Calculated properties

compound; case; method; remark; result
InGaZnO4 (amorphous); "Ga atom (bonded to 4 O; 3.75 Å from the defect) at interstitial H (charge +1; as a hydroxyl; nearest metals Zn at 2.4 Å, In at 2.7 Å, In at 2.9 Å, Zn at 2.9 Å and In at 2.9 Å)"; HSE06 on r2SCAN geometries; "such values missed their lab check; a learned potential made the glass; includes a lasting rearrangement of the glass; the sign means little, as η is near 1"; C_Q (e²qQ/h) of ⁷¹Ga 12.1 MHz
amorphous Ga2O3; "Ga atom (bonded to 4 O; 3.79 Å from the defect) at an O vacancy holding one H (charge -1; as H on metal; the missing O was bonded to 3 Ga; nearest metals Ga at 1.8 Å, Ga at 1.9 Å, Ga at 2.4 Å, Ga at 3.3 Å and Ga at 3.6 Å)"; r2SCAN; "such values missed their lab check; a learned potential made the glass; metals trap two of the electrons, and in HSE06 such forms are almost never as stable as charge +1; the sign means little, as η is near 1"; "C_Q (e²qQ/h) of ⁷¹Ga -18.5 MHz; ηQ 0.92"